When WAl3 (010) (space group C2/m, No. 12) is calculated with r2SCAN, the work function Φ is 3.66 eV.